First-principles data

When the gas-phase dissociative ionization e⁻ + AsH2(OtBu) → AsH2⁺ + OtBu + 2 e⁻ is calculated with CCSD(T)//ωB97X-D3(BJ) (remark: not checked against measurements), the thermochemical reaction threshold ΔE(0 K) is 12.21 eV.

When the gas-phase dissociative electron attachment e⁻ + SbH2(SMe) → SbH2⁻ + SMe is calculated with B2GP-PLYP-D3(BJ)//ωB97X-D3(BJ) (remark: not checked against measurements), the thermochemical reaction threshold ΔE(0 K) is 1.10 eV.